Simulation summary

Calculations on *MoBr4 → *MoBr3 + *Br on Mo(110) predosed with hydrogen to 10.7 atoms nm⁻² (A = 1.12 nm²) with rev-vdW-DF2 yield a length of the breaking Mo-Br bond in the transition state of 4.09 Å, an abs(ν_imag) at the TS, rigid slab of 64 1/cm, a total net Bader charge of the adsorbed species in the TS geometry of -1.06 e and a ZPE correction to Ea,fwd of 0.00 eV. With rev-vdW-DF2, we obtain for bromine transfer from adsorbed MoBr3 to the Si-terminated (10-11) surface of hexagonal MoSi2 to form adsorbed MoBr2 a length of the breaking Mo-Br bond in the transition state of 3.52 Å, an abs(ν_imag) at the TS, rigid slab of 37 1/cm, a total net Bader charge of the adsorbed species in the TS geometry of -1.11 e and a ZPE correction to Ea,fwd of -0.01 eV.